crystal; space group; functional; remark; result
InBi(102) grown on Si2N2O(100); -; r2SCAN+rVV10; -; minimum atom–atom distance between film and substrate 2.08 Å
Ge(100) on a LiCoO2(10-14) substrate; -; r2SCAN+rVV10 with HSE06 band edges; -; "valence band offset Ev(Ge) − Ev(LiCoO2) 2.33 eV; conduction band offset Ec(Ge) − Ec(LiCoO2) -1.25 eV"
Sr2Ta2O7(010) on a LiAlSi(100) substrate; -; r2SCAN+rVV10 with HSE06 band edges; -; "valence band offset Ev(Sr2Ta2O7) − Ev(LiAlSi) -4.07 eV; conduction band offset Ec(Sr2Ta2O7) − Ec(LiAlSi) -0.172 eV"
GaAs(100) grown on Sr3Ti2O7(001); -; r2SCAN+rVV10; -; "work of interfacial separation 1.11 J m-2; minimum atom–atom distance between film and substrate 1.91 Å; interfacial dipole shift 2.97 eV"
4H-SiC/Nb2O5 interface; -; r2SCAN with hybrid band edges; a learned potential made the glass; valence band offset Ev(4H-SiC) − Ev(Nb2O5) 2.31 eV
WTeS/PdS2 heterobilayer; -; r2SCAN+rVV10; -; "interlayer binding energy 16.6 meV Å⁻²; interlayer distance 3.22 Å; dipole-induced potential step at the interface 0.0499 eV"
Zn0.25Mg0.75S0.4375Te0.5625/Zn0.4375Cd0.5625Se0.1875Te0.8125 heterostructure on a (001) ZnTe substrate; -; HSE06 + SOC; -; "conduction band offset Ec(Zn0.4375Cd0.5625Se0.1875Te0.8125) − Ec(Zn0.25Mg0.75S0.4375Te0.5625) -0.424 eV; valence band offset Ev(Zn0.25Mg0.75S0.4375Te0.5625) − Ev(Zn0.4375Cd0.5625Se0.1875Te0.8125) -0.746 eV; theoretical energy gap of Zn0.25Mg0.75S0.4375Te0.5625 2.54 eV; theoretical energy gap of Zn0.4375Cd0.5625Se0.1875Te0.8125 1.37 eV"
Os(0001)/SiC2N4(111) stack; -; r2SCAN+rVV10 with HSE06 band edges; this method failed a lab check: a barrier's change between two metals on one substrate; "electron Schottky barrier 2.77 eV; hole Schottky barrier 2.80 eV"
Pm-3m TlCl(100) on I-4 Cu2ZnSnS4(100); -; r2SCAN+rVV10 with HSE06 band edges; -; "valence band offset Ev(TlCl) − Ev(Cu2ZnSnS4) -0.579 eV; conduction band offset Ec(TlCl) − Ec(Cu2ZnSnS4) 0.357 eV"
rhombohedral Sr2MgNi16; #160; DFT-r2SCAN; -; "r2SCAN-calculated adhesion work of the interface with (0001) sapphire 1.46 J m-2; W_adh/(2γ_film) on a sapphire(0001) substrate calculated with r²SCAN 0.44"
TiRu(110)/Si2CN4(100) stack; -; r2SCAN+rVV10 with HSE06 band edges; this method failed a lab check: a barrier's change between two metals on one substrate; "electron Schottky barrier 2.96 eV; hole Schottky barrier 2.81 eV"
Y2S3(10-1) on a CdTe(110) substrate; -; r2SCAN+rVV10 with HSE06 band edges; -; "valence band offset Ev(Y2S3) − Ev(CdTe) -0.321 eV; conduction band offset Ec(Y2S3) − Ec(CdTe) 0.730 eV"